Simulation summary

## ilmenite-type ZnSnO3 (space group R-3), N on O's site
r2SCAN with HSE06 band edges results
(+3/+1) defect level above the top of the valence band: 0.84 eV
(+3/+1) defect level below the bottom of the conduction band: 2.52 eV
(+1/0) defect level above the top of the valence band: 1.14 eV
(+1/0) defect level below the bottom of the conduction band: 2.22 eV
(0/−1) defect level above the top of the valence band: 2.29 eV
(0/−1) defect level below the bottom of the conduction band: 1.06 eV

## huntite-type HoAl3B4O12, Zr dopant on a Ho site
r2SCAN with HSE06 band edges results
remark: 4f levels left out
(−2/−3) defect level above the top of the valence band: 7.35 eV
(−2/−3) defect level below the bottom of the conduction band: 0.17 eV

## monoclinic HfO2 (space group P2_1/c), interstitial Li neighboring a Sn dopant on a Hf site
HSE06 results
(+1/−1) defect level above the top of the valence band: 4.28 eV
(+1/−1) defect level below the bottom of the conduction band: 1.41 eV

## MgSO4·H2O (space group C2/c), F on O's site, site 4e at 0 0.88 0.25
DD-RSH-CAM results
(+1/−1) defect level above the top of the valence band: 5.98 eV
(+1/−1) defect level below the bottom of the conduction band: 4.81 eV

## Sr2P2S6 (space group P2_1/c), Br dopant on a S site, Wyckoff 4e, x = 0.36, y = 0.5, z = 0.26
HSE06 results
remark: further charges may be stable
(+1/−1) defect level above the top of the valence band: 2.15 eV
(+1/−1) defect level below the bottom of the conduction band: 2.12 eV

## low quartz (SiO2), interstitial Cu neighboring a Mg dopant on a Si site
PBE0 results
remark: Mg_Si–Cu_i(+1) can rearrange into a lower defect; Mg_Si–Cu_i can rearrange into a lower defect
(+2/+1) defect level above the top of the valence band: 0.76 eV

## CuY3O6 (space group P-1), O-site vacancy, 2i Wyckoff site with reduced coordinates (0.48, 0.74, 0.98)
HSE06 results
remark: further charges may be stable
(+2/+1) defect level above the top of the valence band: 0.99 eV
(+2/+1) defect level below the bottom of the conduction band: 1.27 eV

## pirquitasite (SnZnAg2S4) (space group I-4), N dopant on a S site
HSE06 results
(0/−1) defect level above the top of the valence band: 0.56 eV
(0/−1) defect level below the bottom of the conduction band: 1.07 eV

## RbH2PO3 (space group P2_1/c), C dopant on an O site, Wyckoff 4e, x = 0.33, y = 0.13, z = 0.76
HSE06 results
remark: further charges may be stable
(+2/0) defect level above the top of the valence band: 3.11 eV
(+2/0) defect level below the bottom of the conduction band: 4.99 eV
(0/−1) defect level above the top of the valence band: 3.53 eV
(0/−1) defect level below the bottom of the conduction band: 4.57 eV
(−1/−2) defect level above the top of the valence band: 5.99 eV
(−1/−2) defect level below the bottom of the conduction band: 2.11 eV

## alpha-GaN, interstitial H neighboring an O dopant on a N site
r2SCAN results
(+2/0) defect level above the top of the valence band: 1.48 eV

## BaSi6N8 (space group Imm2), Si vacancy, site 4d at 0 0.37 0.48
r2SCAN with HSE06 band edges results
(−2/−3) defect level above the top of the valence band: 2.92 eV
(−2/−3) defect level below the bottom of the conduction band: 1.60 eV
(−3/−4) defect level above the top of the valence band: 4.22 eV
(−3/−4) defect level below the bottom of the conduction band: 0.29 eV

## KPO3 (space group P2_1/c), Cl dopant on an O site, Wyckoff 4e, x = 0.27, y = 0.55, z = 0.03
HSE06 results
(+1/−1) defect level above the top of the valence band: 4.03 eV
(+1/−1) defect level below the bottom of the conduction band: 3.00 eV